| compound | system | functional | remark | phonon frequency f_50 at 50% of the accumulated κ_ph [THz] | Λ_ph at 50% cumulative κ_ph [nm] |
|---|---|---|---|---|---|
| 4H-silicon carbide | Fe_Si, 4H, Si(h) site, q = +1, 1 unpaired e⁻, no phonon–carrier scattering, defect density 1e20 cm⁻³, RTA at 300 K | HSE06 (partly with r2SCAN force constants) + T-matrix and Boltzmann transport | the same calculation in r2SCAN missed its lab check on dopants that give free carriers; the defect's scattering is probably a little low; leaves out scattering by the defect's spin or reorientation; from a small supercell, whose images affect the defect strongly | 2.7 | 1400 |
| corundum-type gallium oxide | Zr_Ga, +1 charge state, 1 × 10²⁰ defects per cm³, at 300 K within the relaxation time approximation, excluding scattering by free carriers | HSE06 (partly with r2SCAN force constants) + T-matrix and Boltzmann transport | the same calculation in r2SCAN missed its lab check on dopants that give free carriers; the defect's scattering is probably a little low | 2.5 | 58 |